Simulation summary

* Co4Pt4Ni5Rh (space group Pm): PBEsol density of electronic states g(E) within roughly 0.4 eV on either side of the Fermi level 1.312 states/eV per atom, spin polarization P close to the Fermi level -50.11 %, highest spin moment of any atom 1.798 μ_B, excess enthalpy over a mechanical mixture of R3m Co2Pt2Ni3 and R3m Co2Pt2Rh3 1.575 meV atom⁻¹
* Sc3PdGe3 (space group C2/m): r2SCAN+rVV10 density of electronic states g(E) within roughly 0.4 eV on either side of the Fermi level 0.435 states/eV per atom
* V4Au2CN (space group P-3m1), Si substituting for C, 1 in 4: HSE03 density of electronic states g(E) within roughly 0.4 eV on either side of the Fermi level 0.580 states/eV per atom
* Mg2CuGa8 (space group Cmmm), Si substituting for Ga (site 1 of 3), 1 in 24: N12 density of electronic states g(E) within roughly 0.4 eV on either side of the Fermi level 0.369 states/eV per atom
* NbW2MoSe8 (space group Cm), neutral V_Se defect (site 7 of 8), calculated in a cell of 24 atoms: r2SCAN+SOC density of electronic states g(E) within roughly 0.4 eV on either side of the Fermi level 0.149 states/eV per atom
* Nb2B3 (space group Cmcm), Zr substituting for Nb (7-fold site), 25% Zr: r2SCAN+SOC density of electronic states g(E) within roughly 0.4 eV on either side of the Fermi level 0.257 states/eV per atom
* (001)-oriented Y2Pt surface (space group Pnma), slab thickness = 17.4 Å: WC density of electronic states g(E) within roughly 0.4 eV on either side of the Fermi level 0.951 states/eV per atom
* Mg4Ta3MnN8 (space group R-3m), neutral Mn_Ta defect, calculated in a cell of 32 atoms: PBEsol density of electronic states g(E) within roughly 0.4 eV on either side of the Fermi level 0.325 states/eV per atom, spin polarization P close to the Fermi level -45.49 %, cell spin magnetic moment 5.52 μ_B, highest spin moment of any atom 1.959 μ_B
* HfMo2N3 (space group P6322), neutral Hf_Mo defect (site 2 of 2), calculated in a cell of 36 atoms: r2SCAN+D3(BJ) density of electronic states g(E) within roughly 0.4 eV on either side of the Fermi level 0.354 states/eV per atom
* Ba2SnGe (space group P21/m): rev-vdW-DF2 density of electronic states g(E) within roughly 0.4 eV on either side of the Fermi level 0.530 states/eV per atom
* manganese disulphide (space group Pm), neutral Cu_i defect, calculated in a cell of 24 atoms: LDA density of electronic states g(E) within roughly 0.4 eV on either side of the Fermi level 0.489 states/eV per atom, spin polarization P close to the Fermi level 6.88 %, cell spin magnetic moment 0.230 μ_B, highest spin moment of any atom 2.726 μ_B
* VCu5Al2 (space group Pmmm), neutral Al_Cu defect (next to 4 Al, 2 Cu and 2 V), calculated in a cell of 32 atoms: HSE06 density of electronic states g(E) within roughly 0.4 eV on either side of the Fermi level 0.191 states/eV per atom, cell spin magnetic moment 0.000 μ_B, highest spin moment of any atom 2.300 μ_B
* Sr2Pt3AuSi4 (space group P-4m2): PBEsol density of electronic states g(E) within roughly 0.4 eV on either side of the Fermi level 0.424 states/eV per atom
* YNi3Si2 (space group P6/mmm): HSE06 (remark: doubtful: the cells may be in different spin or electronic states, so their differences needn't come from the stated change) density of electronic states g(E) within roughly 0.4 eV on either side of the Fermi level 0.480 states/eV per atom
* Ca6Mg2N (space group Fm-3m): HSEsol density of electronic states g(E) within roughly 0.4 eV on either side of the Fermi level 0.639 states/eV per atom
* Zr3As2 (space group Pnma): r2SCAN density of electronic states g(E) within roughly 0.4 eV on either side of the Fermi level 0.503 states/eV per atom
* BaLaGe2 (space group Cmcm): MS-B86bl density of electronic states g(E) within roughly 0.4 eV on either side of the Fermi level 0.662 states/eV per atom
* D022 NbAl3 (space group I4/mmm), Sb substituting for Al (site 1 of 2), 1 in 27: rMS-RPBEl density of electronic states g(E) within roughly 0.4 eV on either side of the Fermi level 0.244 states/eV per atom
* Ti2CuH2 (space group I4/mmm), Ni substituting for Cu, 1 in 5: optPBE-vdW (remark: doubtful: it relaxed to a cell whose proportions differ from the given one's by over 8%) density of electronic states g(E) within roughly 0.4 eV on either side of the Fermi level 0.810 states/eV per atom
* Pd (space group Fm-3m), Y substituting for Pd, 1 in 27: MS-PBEl density of electronic states g(E) within roughly 0.4 eV on either side of the Fermi level 1.463 states/eV per atom
* UNI, neutral V_I defect in a sheet, calculated in a cell of 24 atoms: GAM density of electronic states g(E) within roughly 0.4 eV on either side of the Fermi level 1.432 states/eV per atom, spin polarization P close to the Fermi level 99.98 %, cell spin magnetic moment 17 μ_B, highest spin moment of any atom 2.171 μ_B
* SrRh4P3 (space group P4/mmm), neutral Rh vacancy, 32-atom cell: r2SCAN density of electronic states g(E) within roughly 0.4 eV on either side of the Fermi level 0.403 states/eV per atom
* Yb3Pd4 (space group R-3), neutral Pd vacancy (site 1 of 3), 28-atom cell: PBEsol density of electronic states g(E) within roughly 0.4 eV on either side of the Fermi level 7.146 states/eV per atom
* CePdSb (space group P63/mmc), Ag_Pd defect, 12.5% Ag-doped: PBEsol density of electronic states g(E) within roughly 0.4 eV on either side of the Fermi level 2.830 states/eV per atom, cell spin magnetic moment 8.949 μ_B, highest spin moment of any atom 0.926 μ_B